{"compound": "orthorhombic La3Ni3Zn", "space_group": "Cmcm", "system": "relaxed using the r2SCAN functional, a the shortest axis and c the longest", "method": "DFT (PBEsol)", "G/A (ballistic) across (001) [×10¹⁵ S/m²]": 0.357, "G/A (ballistic) across (100) [×10¹⁵ S/m²]": 0.444, "G/A (ballistic) across (010) [×10¹⁵ S/m²]": 0.302, "G/A (ballistic) across (110) [×10¹⁵ S/m²]": 0.428, "G/A (ballistic) across (101) [×10¹⁵ S/m²]": 0.443, "G/A (ballistic) across (011) [×10¹⁵ S/m²]": 0.342}
{"compound": "tetragonal YAu2", "space_group": "I4/mmm", "system": "geometry optimized at the r²SCAN level", "method": "r2SCAN+SOC", "G/A (ballistic) across (001) [×10¹⁵ S/m²]": 0.467, "G/A (ballistic) across (100) [×10¹⁵ S/m²]": 0.432, "G/A (ballistic) across (110) [×10¹⁵ S/m²]": 0.447, "G/A (ballistic) across (101) [×10¹⁵ S/m²]": 0.450, "G/A (ballistic) across (111) [×10¹⁵ S/m²]": 0.454}
{"compound": "Zr5Sb3As", "space_group": "P63/mcm", "system": "r2SCAN structure", "method": "DFT (r2SCAN)", "G/A (ballistic) across (0001) [×10¹⁵ S/m²]": 0.498, "G/A (ballistic) across (10-10) [×10¹⁵ S/m²]": 0.364, "G/A (ballistic) across (11-20) [×10¹⁵ S/m²]": 0.368, "G/A (ballistic) across (10-11) [×10¹⁵ S/m²]": 0.462}
{"compound": "tetragonal YCu4Al8", "space_group": "I4/mmm", "system": "geometry optimized at the r²SCAN level", "method": "LAK", "G/A (ballistic) across (001) [×10¹⁵ S/m²]": 0.444, "G/A (ballistic) across (100) [×10¹⁵ S/m²]": 0.402, "G/A (ballistic) across (110) [×10¹⁵ S/m²]": 0.434, "G/A (ballistic) across (101) [×10¹⁵ S/m²]": 0.431, "G/A (ballistic) across (111) [×10¹⁵ S/m²]": 0.428}